Calculations on Bi incorporated on the Ge sublattice (Bi_Ge) in a sheet of TaGeTe4 (on 1 of 6 sublattice sites) with r2SCAN yield a lattice parameter a of 3.850 Å, a cell parameter along the b axis of 11.10 Å, a geometric thickness (center to center of the outermost atoms) of 7.446 Å, an avg. dopant–NN distance (4 neighbors) of 3.025 Å and a ΔA_atom/A_atom of 1.417 %. With r2SCAN, we obtain for Sr2Zn4GeSi3 [P-4m2] a lattice parameter a of 4.299 Å and a cell parameter along the c axis of 10.49 Å. With r2SCAN, we obtain for PdPtNi4B2 [Pm, No. 6] a lattice parameter a of 2.954 Å, a cell parameter along the b axis of 6.764 Å, a cell parameter along the c axis of 4.393 Å, a calculated density of 11.21 g/cm³, an average nearest-neighbor distance of 2.088 Å and a mean Pt–neighbor distance (13 nearest neighbors) of 2.577 Å. Calculations on PdAu4In [C2/m, No. 12] with r2SCAN yield a lattice parameter a of 9.428 Å, a cell parameter along the b axis of 4.156 Å and a cell parameter along the c axis of 5.757 Å. Calculations on MnNiF6 [R-3] with r2SCAN yield a lattice parameter a of 4.904 Å, a cell parameter along the c axis of 13.15 Å, a calculated density of 4.140 g/cm³, an average nearest-neighbor distance of 1.836 Å and a shortest interatomic contact of 1.816 Å. Experimentally, it has a = 4.91, c = 13.17 Å (LiSbF6 type). Calculations on Ir5Ni [P4/mmm] with r2SCAN yield a lattice parameter a of 2.715 Å, a cell parameter along the c axis of 11.14 Å, a calculated density of 20.62 g/cm³, an average nearest-neighbor distance of 2.645 Å and a mean Ni–neighbor distance (12 nearest neighbors) of 2.627 Å. With HSE06, we obtain for Ge incorporated on the C sublattice (Ge_C) (site 6 of 6) in Si2C3 [Cm, No. 8] (on 1 of 30 sublattice sites) a lattice parameter a of 10.15 Å, a cell parameter along the b axis of 3.005 Å, a cell parameter along the c axis of 7.394 Å, an avg. dopant–NN distance (4 neighbors) of 2.044 Å and a ΔV_atom/V_atom of 2.707 %. Calculations on Si8CGe7 [Pmm2] with r2SCAN yield a lattice parameter a of 3.821 Å, a cell parameter along the b axis of 7.649 Å and a cell parameter along the c axis of 10.79 Å. With r2SCAN, we obtain for Ga incorporated on the B sublattice (Ga_B) (7-fold site) in NiB4 [R-3m, No. 166] (on 1 of 52 sublattice sites) a lattice parameter a of 2.925 Å, a cell parameter along the c axis of 15.00 Å, an avg. dopant–NN distance (7 neighbors) of 2.190 Å and a ΔV_atom/V_atom of 1.929 %. With PBEsol, we obtain for ZrNbMn2 [P4/mmm] a lattice parameter a of 3.076 Å, a cell parameter along the c axis of 6.200 Å, a calculated density of 8.325 g/cm³, an average nearest-neighbor distance of 2.647 Å and a shortest interatomic contact of 2.623 Å. With PBEsol, we obtain for Pt13Ni3 [Amm2] a lattice parameter a of 7.703 Å, a cell parameter along the b axis of 7.685 Å and a cell parameter along the c axis of 7.729 Å. Calculations on ZrCoNiZn [I-4m2] with r2SCAN (remark: doubtful: the cells may differ in a second way, such as a distortion that only some of them made, so their differences needn't come from the stated change) yield a lattice parameter a of 4.306 Å and a cell parameter along the c axis of 5.890 Å.